Computed values

* film of Pt(100) (Fm-3m) on CaS(100) (Fm-3m): r2SCAN+rVV10 with HSE06 band edges (remark: this method failed a lab check: a barrier's change between two metals on one substrate) electron barrier 1.38 eV, hole barrier 2.02 eV
* AlPO4(0001) (P3_121)/CuBS2(103) (I-42d) junction: r2SCAN+rVV10 with HSE06 band edges valence offset (film less substrate) -2.30 eV, conduction offset (film less substrate) 2.80 eV
* Ti(10-10) (P6_3/mmc)/WTe2(001) (Pmn2_1) interface: r2SCAN+rVV10 work of separation 1.80 J/m², shortest distance across 2.67 Å, contact potential -0.748 eV
* MgF2(100) (P4_2/mnm)/GdNbO4(010) (C2/c) junction: r2SCAN+rVV10 with HSE06 band edges (remark: 4f levels left out) valence offset (film less substrate) -2.24 eV, conduction offset (film less substrate) 2.20 eV
* (013) TaW4 surface [C2/m]: DFT (r2SCAN) work function 4.5 eV
* NaCl(100) (Fm-3m)/Ba2Bi2O5(100) (P2_1/c) junction: r2SCAN+rVV10 with HSE06 band edges valence offset (film less substrate) -2.13 eV, conduction offset (film less substrate) 1.83 eV
* InSe(0001) (P6_3/mmc)/CrCl3(0001) (R-3) interface: r2SCAN+rVV10 work of separation 0.197 J/m², shortest distance across 3.51 Å, interface dipole 0.0316 eV
* Hf4Ni2O [Fd-3m]: DFT (r2SCAN) bulk modulus 166 GPa
* ErSb(100) (Fm-3m)/ZnS(100) (F-43m) interface: r2SCAN+rVV10 shortest distance across 2.56 Å, interface dipole -0.238 eV
* NdZn(110) (Pm-3m)/ZnF2(100) (P4_2/mnm) interface: r2SCAN+rVV10 shortest distance across 2.26 Å, interface dipole -1.38 eV
* LaSi in contact with SiGe(110): DFT (r2SCAN) interface energy 0.164 J/m²
* CuCl(110) (F-43m)/NdGaO3(100) (Pnma) interface: r2SCAN+rVV10 work of separation 1.12 J/m², shortest distance across 1.84 Å, interface dipole 0.243 eV